Relaxed structures from a DFT study of interstitial H near the interface of orthorhombic Hf0.5Zr0.5O2(100) on amorphous SiO2

They can include metastable forms and reference structures, such as a clean host or a free molecule. Learned potentials proposed many of the starting structures, and made any amorphous part.

A periodic cell (HHf50O348Si74Zr50, charge +1), relaxed in HSE06:
523
Lattice="11.3553 11.343 0 -11.2586 11.343 0 0 0 25.8547" pbc="T T T"
O -1.61 7.981 0.024
O -1.565 19.324 0.022
O -0.096 10.251 0.06
O -0.055 21.596 0.059
O 2.889 5.998 0.158
O -6.347 7.646 0.239
O 4.963 7.649 0.244
O -4.506 12.403 0.182
O 6.797 12.41 0.184
O 2.934 17.341 0.167
O 0.355 6.779 0.323
O -4.032 8.842 0.259
O 7.275 8.848 0.266
O -1.938 13.226 0.283
O 9.365 13.232 0.291
O 0.397 18.121 0.324
O -8.852 10.918 0.376
O 2.462 10.921 0.382
O -6.35 15.474 0.41
O 4.952 15.477 0.417
Hf 1.148 16.313 0.948
Zr -2.184 4.123 0.958
Hf 1.102 4.97 0.95
Zr -8.84 13.169 0.957
Zr 2.472 13.175 0.954
Zr -2.136 15.462 0.951
Hf -7.743 9.288 1.052
Hf 3.566 9.29 1.057
Zr -0.008 8.589 1.207
Zr 0.04 19.933 1.206
Zr 4.654 5.837 1.297
Zr -4.466 10.683 1.284
Zr 6.838 10.693 1.286
Zr 4.702 17.185 1.303
Hf -3.072 7.395 1.407
Hf -0.79 11.943 1.439
Hf 10.515 11.945 1.441
Hf -5.337 14.121 1.366
Hf 5.97 14.128 1.371
Hf -3.027 18.739 1.406
O -2.508 10.745 1.757
O 8.793 10.749 1.761
O -7.012 12.96 1.791
O 4.297 12.96 1.792
O -0.341 15.052 1.846
O -0.389 3.714 1.851
O -4.711 6.206 1.878
O 1.866 8.46 1.894
O -4.664 17.547 1.88
O 1.912 19.805 1.893
O -5.982 10.093 2.409
O 5.328 10.096 2.418
O -3.563 14.67 2.435
O 7.745 14.674 2.44
O 2.073 14.752 2.443
O 0.933 1.092 2.464
O 2.023 3.404 2.45
O 0.986 12.436 2.463
O -2.412 5.614 2.596
O -1.395 7.931 2.569
O -2.362 16.953 2.589
O -1.351 19.277 2.568
O 3.212 5.588 2.657
O -7.147 7.923 2.662
O 4.16 7.924 2.672
O -0.269 10.23 2.699
O 3.262 16.935 2.666
O -0.226 21.574 2.696
O -4.777 12.366 2.753
O 6.531 12.372 2.755
O 0.715 6.157 2.94
O 0.76 17.502 2.94
O -3.813 8.698 2.962
O 7.492 8.692 2.971
O -8.289 10.75 3.036
O 3.023 10.752 3.042
O -5.958 15.39 3.004
O 5.35 15.392 3.011
O -1.508 1.632 3.11
O -1.457 12.974 3.106
Zr 0.261 2.85 3.62
Zr 2.421 7.328 3.611
Zr -6.663 11.85 3.614
Zr 4.646 11.861 3.619
Zr 0.319 14.19 3.608
Zr -4.187 16.455 3.647
Zr 2.475 18.676 3.616
Zr -4.242 5.123 3.656
Zr -2.033 9.696 3.726
Zr 9.271 9.701 3.726
Hf 3.433 4.072 4.008
Hf -0.992 6.302 4.023
Hf -5.651 8.597 3.963
Hf 5.655 8.605 3.965
Hf -10.047 10.885 3.986
Hf 1.265 10.885 3.986
Hf -3.301 13.153 4.02
Hf 8.006 13.166 4.025
Hf 3.486 15.429 4.021
Hf -0.947 17.657 4.015
O -0.947 4.25 4.53
O -5.462 6.545 4.479
O 5.849 6.542 4.483
O 1.274 8.801 4.515
O -3.186 11.107 4.537
O 8.112 11.111 4.54
O -7.735 13.336 4.472
O 3.567 13.342 4.473
O -0.901 15.596 4.517
O 1.309 20.143 4.512
O 0.523 1.288 5.032
O -6.227 10.349 5.031
O 5.078 10.356 5.042
O 0.578 12.629 5.031
O 2.776 5.818 5.12
O -1.714 8.098 5.062
O -3.942 14.903 5.059
O 7.361 14.913 5.065
O 2.812 17.169 5.125
O -1.682 19.446 5.062
O 1.697 3.555 5.24
O -2.817 5.832 5.228
O 1.739 14.902 5.229
O -2.782 17.178 5.216
O -7.346 8.088 5.266
O 3.969 8.088 5.281
O -0.575 10.38 5.278
O 6.257 12.649 5.349
O -0.534 21.728 5.276
O -5.044 12.637 5.353
O 0.213 6.539 5.719
O -4.32 8.831 5.666
O 6.974 8.834 5.676
O -8.818 11.101 5.715
O 2.494 11.095 5.725
O -2.061 13.376 5.749
O -6.552 15.608 5.703
O 4.747 15.621 5.714
O 0.238 17.882 5.72
O 9.237 13.383 5.756
Zr 4.591 6.335 6.233
Zr -2.182 4.091 6.303
Zr 0.091 8.634 6.268
Zr -4.437 10.885 6.289
Zr 6.87 10.905 6.286
Zr -8.941 13.146 6.285
Zr 2.362 13.156 6.281
Zr -2.111 15.426 6.26
Zr 4.633 17.699 6.282
Zr 0.131 19.981 6.271
Hf -3.173 7.434 6.593
Hf -7.646 9.69 6.612
Hf 3.66 9.694 6.619
Hf -0.879 11.98 6.612
Hf 10.426 11.987 6.611
Hf -3.138 18.783 6.591
Hf 1.388 5.141 6.665
Hf -5.398 14.218 6.661
Hf 5.922 14.243 6.661
Hf 1.426 16.489 6.653
O -4.871 6.257 7.113
O 1.949 8.574 7.141
O -4.83 17.577 7.149
O 1.978 19.928 7.136
O -0.345 4.009 7.179
O -2.618 10.86 7.189
O 8.682 10.865 7.186
O -7.117 13.11 7.197
O 4.188 13.112 7.19
O -0.293 15.326 7.164
O 0.836 1.15 7.596
O -1.399 7.969 7.644
O 0.886 12.49 7.595
O -1.374 19.318 7.643
O 3.185 5.68 7.703
O -5.893 10.253 7.654
O 5.415 10.268 7.674
O -3.605 14.779 7.713
O 7.685 14.801 7.719
O 3.202 17.024 7.695
O -2.522 5.708 7.846
O -0.255 10.226 7.827
O -2.438 17.026 7.807
O -0.22 21.576 7.827
O -7.027 8 7.866
O 4.313 7.977 7.913
O 2.05 14.754 7.936
O 2.001 3.416 7.952
O -4.731 12.52 7.996
O 6.575 12.534 7.988
O 0.778 6.293 8.343
O -3.771 8.593 8.319
O 7.512 8.601 8.328
O 0.814 17.633 8.335
O -1.521 1.786 8.419
O -8.229 10.843 8.372
O 3.086 10.842 8.381
O -1.47 13.108 8.427
O -5.987 15.321 8.428
O 5.301 15.322 8.42
H 5.076 6.588 8.847
Zr -4.358 5.241 8.912
Zr 2.482 7.458 8.884
Zr -2.063 9.746 8.882
Zr 9.228 9.761 8.883
Zr 0.239 14.243 8.945
Zr -4.187 16.469 8.856
Zr 2.561 18.8 8.878
Zr 0.189 2.902 8.953
Zr -6.508 11.993 8.968
Zr 4.79 12.051 8.955
Hf -10.079 10.838 9.146
Hf -1.088 6.436 9.184
Hf 1.231 10.848 9.15
Hf -1.027 17.787 9.175
Hf -5.59 8.724 9.285
Hf 5.708 8.857 9.306
Hf 3.478 15.416 9.347
Hf 3.442 4.042 9.368
Hf -3.305 13.243 9.364
Hf 7.995 13.297 9.351
O 5.656 6.573 9.623
O -5.592 6.634 9.682
O 1.222 8.793 9.659
O 1.263 20.128 9.652
O -0.967 4.382 9.838
O -0.951 15.718 9.813
O -2.986 11.283 9.988
O 8.309 11.305 9.978
O -7.7 13.332 10.01
O 3.595 13.349 10.009
O 0.653 1.235 10.104
O 0.712 12.586 10.099
O -1.685 8.177 10.233
O -6.127 10.484 10.246
O -1.652 19.52 10.227
O 2.742 5.855 10.266
O 5.167 10.553 10.266
O 2.784 17.199 10.255
O -2.877 5.997 10.398
O -0.574 10.401 10.367
O -3.933 15.043 10.397
O 7.369 15.08 10.407
O -2.867 17.335 10.358
O -0.537 21.742 10.359
O -7.406 8.224 10.538
O 1.625 3.562 10.641
O 3.953 8.228 10.558
O 6.265 12.844 10.639
O 1.656 14.916 10.621
O -5.048 12.805 10.652
O -4.274 8.979 10.938
O 7.028 9.009 10.923
O 0.023 6.58 11.017
O 4.723 15.685 11.042
O 0.051 17.913 11.007
O -2.131 2.239 11.136
O -9.031 10.864 11.119
O 2.261 10.867 11.123
O -2.081 13.571 11.15
O -6.592 15.688 11.072
Zr 4.512 17.776 11.443
Zr 0.181 20.031 11.445
Zr -2.261 4.302 11.496
Zr 4.379 6.43 11.523
Zr 0.14 8.692 11.457
Zr -9.078 12.908 11.522
Zr 2.226 12.918 11.519
Zr -2.203 15.634 11.481
Zr -4.57 10.974 11.7
Zr 6.754 11.023 11.702
Hf -1.275 11.764 11.678
Hf 10.043 11.779 11.662
Hf -3.066 7.582 11.831
Hf -3.02 18.936 11.81
Hf 1.207 5.272 11.871
Hf 1.288 16.634 11.85
O -4.916 6.41 12.148
O 6.349 6.483 12.077
Hf -5.364 14.399 12.123
Hf 5.957 14.425 12.106
O 1.847 8.262 12.272
Hf -7.955 9.518 12.313
Hf 3.346 9.562 12.346
O 1.871 19.594 12.274
O -0.444 4 12.526
O -0.395 15.357 12.511
O 0.276 1.497 12.603
O -2.854 11.145 12.606
O 8.465 11.172 12.605
O 0.319 12.847 12.595
O 3.062 17.179 12.828
O 2.973 5.828 12.87
O -1.411 8.209 12.878
O -2.504 17.179 12.948
O -1.371 19.549 12.873
O -0.296 21.688 12.935
O -2.523 5.832 12.987
O -0.341 10.348 12.95
O 3.503 12.304 12.969
O -7.795 12.357 12.976
O -6.146 10.416 13.086
O 5.188 10.413 13.098
O 6.12 12.641 13.133
O -6.683 7.771 13.17
O 4.596 7.771 13.221
O -5.185 12.632 13.155
O -3.812 15.184 13.207
O 7.502 15.187 13.224
O 1.882 3.289 13.29
O 1.939 14.629 13.264
Si 0.274 2.875 13.425
Si 0.324 14.231 13.407
Si 6.108 7.297 13.538
O -4.013 8.321 13.518
O 7.297 8.332 13.499
Si -5.193 7.272 13.562
O -6.74 14.785 13.583
O 4.563 14.761 13.555
O 0.772 5.864 13.791
Si -6.477 11.866 13.796
Si 4.839 11.869 13.791
O 0.856 17.206 13.768
Si -0.98 9.299 14.027
Si -0.925 20.639 14.017
Si -3.491 5.187 14.143
Si -3.451 16.53 14.12
O -8.604 9.872 14.169
O 2.699 9.868 14.204
Si 2.331 17.48 14.319
Si 3.154 3.517 14.403
Si 2.237 6.13 14.365
Si 3.207 14.861 14.382
O -4.781 17.399 14.548
O -4.815 6.057 14.605
O 0.298 8.739 14.819
O 0.356 20.076 14.804
O -0.295 2.667 14.869
O -0.228 14.029 14.858
O -2.114 9.61 15.133
O 9.207 9.611 15.131
O 2.867 4.891 15.196
O 2.503 7.45 15.226
Si 1.859 8.942 15.209
O 2.943 16.241 15.166
O 2.584 18.799 15.188
Si 1.922 20.283 15.176
O -6.512 12.013 15.42
O 4.805 12.029 15.412
O -2.617 5.008 15.483
O -8.4 13.699 15.49
O 2.904 13.701 15.471
O -2.581 16.364 15.461
O -10.911 11.638 15.994
O 0.392 11.645 15.986
Si -0.268 1.763 16.209
Si -0.206 13.123 16.195
Si -7.164 13.17 16.383
Si 4.138 13.181 16.373
O -1.749 18.707 16.448
O -1.799 7.367 16.457
O -6.204 14.485 16.546
O 5.089 14.501 16.535
Si -2.111 8.953 16.632
O -1.758 12.942 16.592
O 9.537 12.913 16.612
Si -2.043 20.296 16.629
Si -1.911 5.782 16.732
O 1.76 9.565 16.718
Si -1.866 17.123 16.718
O 1.834 20.898 16.689
O -0.476 16.36 17.041
O -0.519 5.022 17.062
Si 0.522 10.51 17.161
Si 0.601 21.835 17.154
O 0.519 2.639 17.313
O 0.586 13.995 17.299
O -3.773 14.403 17.345
O 7.523 14.411 17.323
O -3.536 9.15 17.427
O 7.794 9.157 17.428
O -0.878 9.696 17.394
O -0.799 21.023 17.391
Si -5.232 14.915 17.765
Si 6.067 14.925 17.752
O -7.593 12.736 17.887
O 3.707 12.741 17.875
Si -2.557 13.51 17.87
Si 8.725 13.511 17.869
Si -0.245 3.816 18.124
O -2.7 5.576 18.107
Si -0.183 15.166 18.112
O 6.122 16.499 18.147
O -2.654 16.911 18.094
O -5.182 16.492 18.153
O -10.431 11.313 18.512
O 0.81 11.354 18.514
O -1.594 3.102 18.702
O -3.135 12.265 18.699
O 8.112 12.289 18.71
O -1.523 14.445 18.703
Si -4.245 8.914 18.896
Si 7.083 8.916 18.896
Si -3.995 5.81 19.005
O 5.584 14.093 19.046
Si -3.94 17.15 19.003
O -5.713 14.084 19.06
O -5.855 9.061 19.192
O 5.472 9.063 19.189
O 0.642 4.322 19.345
O -4.017 7.379 19.294
O 7.307 7.378 19.286
Si 4.282 13.19 19.344
O 0.703 15.688 19.327
Si -7.018 13.184 19.355
O 1.282 6.882 19.689
O 1.325 18.244 19.697
O -3.526 9.949 19.907
O 7.804 9.949 19.908
O 0.589 9.359 20.033
Si 0.311 10.93 19.992
Si -2.807 11.385 20.006
Si 8.499 11.399 19.995
Si 0.367 22.283 19.983
O 10.074 11.248 20.083
O -6.564 11.871 20.149
O 4.739 11.878 20.14
O 0.598 20.708 20.088
O -1.243 11.19 20.172
O -3.862 5.058 20.419
Si 1.154 5.423 20.377
O -8.226 8.721 20.425
O 3.099 8.694 20.416
O -7.971 13.995 20.399
O 3.325 13.999 20.387
O -3.807 16.403 20.421
Si 1.208 16.778 20.372
Si 1.56 8.217 20.563
Si -6.622 8.792 20.618
Si 4.7 8.789 20.612
Si 1.595 19.573 20.583
O 2.619 5.078 20.924
O 2.677 16.432 20.912
O 1.05 11.746 21.153
O -10.274 11.767 21.152
O -6.19 15.7 21.232
O 5.118 15.68 21.234
O -3.294 12.213 21.277
O 8.048 12.199 21.296
Si 3.558 3.895 21.438
O -6.115 7.445 21.364
O 5.218 7.45 21.364
Si 3.601 15.238 21.429
O 0.183 5.523 21.674
O -6.249 9.934 21.709
O 5.059 9.938 21.7
Si -6.579 11.501 21.729
Si 4.733 11.507 21.719
Si 6.625 15.947 21.699
Si -4.681 15.954 21.701
O 0.239 16.86 21.672
O 1.059 7.945 22.084
O 1.119 19.278 22.106
O -4.042 14.592 22.262
O 7.277 14.589 22.256
O -8.003 11.756 22.387
O 3.315 11.766 22.389
Si -4.03 12.998 22.439
Si 7.291 12.996 22.439
O 5.798 12.395 22.544
Si -9.575 11.98 22.575
Si 1.741 11.972 22.577
O -5.521 12.395 22.559
O -4.804 5.76 22.834
Si 0.457 6.629 22.831
O -4.747 17.107 22.839
Si 0.508 17.959 22.838
Si -5.833 7.012 22.899
Si 5.485 7.019 22.902
O 3.349 3.656 23.033
O 3.382 15.001 23.023
O 1.38 2.11 23.173
O 1.424 13.444 23.172
O 4.11 6.68 23.665
O -0.894 6.771 23.697
O -10.081 10.905 23.688
O 1.242 10.896 23.692
O 4.152 18.012 23.668
O -0.849 18.106 23.696
O -5.123 8.205 23.759
O 6.191 8.212 23.765
O -3.178 12.741 23.796
O 8.131 12.745 23.803
O 1.628 6.231 23.856
O 1.671 17.554 23.868
Si 2.494 2.835 24.14
Si 2.536 14.178 24.135
Si 2.844 6.941 24.668
Si 2.888 18.276 24.672
O -7.957 13.073 24.98
O 3.35 13.079 24.976
O 2.687 8.467 25.177
O 2.729 19.804 25.173
Si -1.103 6.442 25.284
Si -5.412 8.67 25.259
Si 5.896 8.674 25.264
Si -10.163 11.088 25.273
Si 1.152 11.086 25.276
Si -3.321 13.242 25.295
Si 7.984 13.25 25.301
Si -1.06 17.784 25.284
O 1.867 3.569 25.502
O -0.615 4.798 25.541
O 1.909 14.913 25.496
O -0.571 16.14 25.539
O -6.082 10.094 25.646
O 5.225 10.098 25.651
O -3.807 14.742 25.66
O 7.498 14.749 25.666
O 0.594 1.21 25.798
O -2.65 5.896 25.837
O 0.648 12.551 25.797
O -2.607 17.238 25.836
